Computed values

Crystal & Symmetry & System & Functional & Remark & Result \\
\hline
D019 CdMg3 & - & (10-11)-oriented surface, 7.4 Å film & DFT (LDA) & doubtful & density of states within about 0.2 eV of the Fermi level 0.405 states/eV per atom \\
titanium digermanide (TiGe2) & - & film with its surfaces parallel to the (001) planes, about 11 Å thick & DFT-r2SCAN & - & density of states within about 0.2 eV of the Fermi level 0.647 states/eV per atom \\
Na6ZnGe2 & C2/m & - & r2SCAN+D3(BJ) & - & density of states within about 0.2 eV of the Fermi level 0.043 states/eV per atom \\
Mo2W & Fmmm & (1 0 0)-oriented surface, 7.8 Å film & DFT-PBE & - & density of states within about 0.2 eV of the Fermi level 1.071 states/eV per atom \\
Bi3Se2S & P-3m1 & (11-20) surface, 9.0 Å film & DFT-PBE & doubtful & density of states within about 0.2 eV of the Fermi level 0.406 states/eV per atom \\
AlBiNiPd & Pmn21 & (1 1 0)-oriented surface, 10.5 Å film & DFT-PBE & - & density of states within about 0.2 eV of the Fermi level 0.446 states/eV per atom \\
LiTiO2 & P4/mmm & (110) surface, 10.5 Å film & DFT-PBEsol & - & density of states within about 0.2 eV of the Fermi level 0.255 states/eV per atom \\
CoNi2Si6 & I4/mmm & (1 0 0)-oriented surface, 7.6 Å film & DFT-PBE & - & density of states within about 0.2 eV of the Fermi level 0.279 states/eV per atom \\
Al2Cu & P-3m1 & - & r2SCAN+rVV10 & - & density of states within about 0.2 eV of the Fermi level 0.252 states/eV per atom \\
Mo4W3 & C2/m & (1 1 0)-oriented surface, 8.6 Å film & optB88-vdW & - & density of states within about 0.2 eV of the Fermi level 0.888 states/eV per atom \\
MnP-type NiSi & Pnma & (001) surface, 8.4 Å film & DFT-PBEsol & - & density of states within about 0.2 eV of the Fermi level 0.528 states/eV per atom \\
Fe2Ni3 & Immm & (0 0 1)-oriented surface, 19.0 Å film & DFT (LDA) & - & density of states within about 0.2 eV of the Fermi level 0.981 states/eV per atom; spin polarisation near the Fermi level -65.89 %; largest spin moment on one atom 2.650 μB \\
CrB-type HfNi & - & (0 1 0)-oriented surface, 9.7 Å film & DFT-PBEsol & - & density of states within about 0.2 eV of the Fermi level 0.745 states/eV per atom \\
fcc aluminium & - & (0 0 1)-oriented surface, 16.1 Å film & DFT (LDA) & doubtful: the k-mesh, or the interpolation on it, may be too coarse & density of states within about 0.2 eV of the Fermi level 0.345 states/eV per atom \\
PdTaNbSe6 & Cm & sheet, 2 layers & DFT-r2SCAN & - & density of states within about 0.2 eV of the Fermi level 0.130 states/eV per atom \\
VNbO4 & I-4m2 & (100) surface, 5.8 Å film & RPBE & - & density of states within about 0.2 eV of the Fermi level 0.268 states/eV per atom; spin polarisation near the Fermi level 34.24 %; largest spin moment on one atom 1.420 μB \\